Simulation summary

* pre-reactive complex in the gas-phase reaction of Ti(CH$_3$)Cl$_3$ with (CH$_3$)$_3$CNH$_2$ forming Ti((CH$_3$)$_3$CNH)(CH$_3$)Cl$_2$ and HCl, singlet state: ωB97X-D3(BJ) H–Cl separation for the bond created by the reaction 2.57 Å, H–Cl Mayer BO (bond made in the reaction) 0.02